DFT results

According to DFT (PBEsol), the (110) facet of Y2PdGa (No. 225) (thickness t = 5.0 Å) has a vacuum work function of 3.28 eV.
At the HSE06 hybrid DFT level, the (100) facet of TiMo2Ga2 (No. 127) (thickness t = 10.0 Å) shows a vacuum work function of 4.18 eV.
At the HSE06 hybrid DFT level, the (110) surface of ScZrRuAg (P4mm) (6.7 Å film) shows a vacuum work function of 3.95 eV.
According to EV93, the (110) facet of YScRhPt (No. 99) (thickness t = 4.7 Å) has a vacuum work function of 2.85 eV.
According to HSE06 hybrid DFT, the (100) surface of Sc4Bi2O (I4/mmm) (4.3 Å film) has a vacuum work function of 3.60 eV.
According to DFT (PBEsol), the (100) surface of V8N (P42/mnm) (12.9 Å film) has a vacuum work function of 4.77 eV.
At the DFT (PBEsol) level, the (110) facet of BaMg3Ga2 (No. 12) (thickness t = 8.8 Å) shows a vacuum work function of 3.09 eV.
According to r2SCAN meta-GGA, Pd substituting for Pt in a sheet of PtSe4 (1 in 4) has a vacuum work function of 5.16 eV.
According to PBEsol+SOC, the (100) surface of Ga8Al3 (C2/m) (12.8 Å film) has a vacuum work function of 4.33 eV.
According to HSE06 hybrid DFT, a neutral antimony-on-tellurium antisite (site 2 of 3) in a sheet of ordered Sb2S0.5Te2.5 (40-atom simulation cell) (remark: doubtful) has a vacuum work function of 5.16 eV.
At the r2SCAN+SOC level, the (001) facet of Au2Cu (No. 139) (thickness t = 21.9 Å) shows a vacuum work function of 5.01 eV.
According to HISS+SOC, the (100) facet of Zr2AuAl2 (No. 127) (thickness t = 9.8 Å) has a vacuum work function of 3.84 eV.
According to BEEF-vdW, the (101) facet of TaNb4Ge3 (No. 140) (thickness t = 9.1 Å) has a vacuum work function of 4.30 eV.
According to MVS, a thin film exposing the (10-10) face of Ni2InGa2 (around 11 Å in thickness, indices relative to the ordered structure's axes, outermost Ga exchanged for Pb) has a vacuum work function of 4.17 eV.
At the HSE06 hybrid DFT level, the (110) facet of full-Heusler MnCu2In (thickness t = 6.5 Å) shows a vacuum work function of 4.42 eV.
According to HSE06 hybrid DFT, the (111) facet of Cu3Au-type MgPt3 (thickness t = 11.3 Å) has a vacuum work function of 4.86 eV.
At the DFT (PBEsol) level, the (110) facet of Ti3Ta2Ru4Co (No. 99) (thickness t = 6.4 Å) shows a vacuum work function of 4.60 eV.
At the DFT-LDA level, a two-dimensional crystal of NbGeTe4 (No. 36) (2L) shows a vacuum work function of 4.73 eV.
At the DFT (PBEsol) level, the (11-20) facet of Mg5Zn (No. 187) (thickness t = 9.4 Å) shows a vacuum work function of 3.51 eV.
At the r2SCAN meta-GGA level, the (100) surface of BaZnAl3 (I-4m2) (6.7 Å film) shows a vacuum work function of 3.40 eV.
At the DFT (PBEsol) level, the (100) facet of La2RhAl4Ge2 (No. 139) (thickness t = 8.5 Å) shows a vacuum work function of 3.65 eV.
At the HSE06 hybrid DFT level, the (010) facet of La6NSe3S2 (No. 12) (thickness t = 6.1 Å) shows a vacuum work function of 2.66 eV.
At the r2SCAN meta-GGA level, the (100) facet of YIrZn (No. 63) (thickness t = 8.3 Å) shows a vacuum work function of 3.37 eV.
At the DFT (PBEsol) level, the (101) facet of LaGa6 (No. 125) (thickness t = 7.1 Å) shows a vacuum work function of 4.17 eV.